With DFT (r2SCAN), we obtain for TiNbAl in P63/mmc a minimum Ti–Al interatomic distance of 2.66 Å and a Nb–Nb nearest-neighbor distance of 2.72 Å.
With r2SCAN+rVV10, we obtain for Na2MnPa2Se6 in C2/m an abs(m_spin) on Mn (SOC) of 4.45 μ_B and an abs(m_spin) on Pa (SOC) of 0.87 μ_B.
With DFT (r2SCAN), we obtain for VWFe2 in P4/mmm, #123 a density of states at the Fermi level of 0.79 per eV per atom.
Calculations on W2MoTe2Se4 in P3m1, #156 with DFT (r2SCAN) yield an electronic band gap at the r2SCAN level without SOC of 0.53 eV.
Calculations on MnFeSi in P3m1, #156 with DFT (r2SCAN) yield a Mn 3d PDOS at EF (states/eV/Mn atom) of 0.44, a Fe 3d PDOS at EF (states/eV/Fe atom) of 0.45 and a Si 3p PDOS at EF (states/eV/Si atom) of 0.037.
With DFT (r2SCAN), we obtain for MgAu2 in C2/m, #12 a ΔHf of -0.46 eV per atom.
Calculations on Ba5SrPd4 in C2/m with DFT (r2SCAN) yield a shear modulus of 9.5 GPa, a Young's modulus of 24.4 GPa, a Poisson's ratio ν of 0.29, a mass density of 5.03 g cm⁻³, a bulk modulus of 18.6 GPa and an elastic anisotropy (universal index) of 0.63.
With DFT (r2SCAN), we obtain for NbPd2Au2 in C2/m, #12 a ΔHf of -0.32 eV per atom.
Calculations on HfMoAl in Imma, #74 with DFT (r2SCAN) yield a hyperbolic spectral bandwidth Δ(ħω) of 0.00 eV and a mean imaginary part of the interband dielectric function from 800 to 2500 nm of 42.
Calculations on Ni4CoFeS8 in F-43m, #216 with DFT (r2SCAN) yield a Ni 3d PDOS at EF (states/eV/Ni atom) of 0.39, a Co 3d PDOS at EF (states/eV/Co atom) of 1.29, a Fe 3d PDOS at EF (states/eV/Fe atom) of 1.17 and a S 3p PDOS at EF (states/eV/S atom) of 0.46.
Calculations on CaRu2O6 in Pnma with DFT (r2SCAN) yield an elastic constant C44 of 76.0 GPa, an elastic constant C55 of 106 GPa and an elastic constant C66 of 60.4 GPa.
With DFT (r2SCAN), we obtain for ordered Hf0.5Ti1.5Ru in P4/mmm, #123 a Hf 5d PDOS per atom integrated over occupied states of 3.3, a Hf 5d-band center vs. EF (occupied states) of -1.38 eV, a Ti 3d PDOS per atom integrated over occupied states of 2.8, a Ti 3d-band center vs. EF (occupied states) of -2.04 eV, a Ru 4d PDOS per atom integrated over occupied states of 7.4 and a Ru 4d-band center vs. EF (occupied states) of -2.87 eV.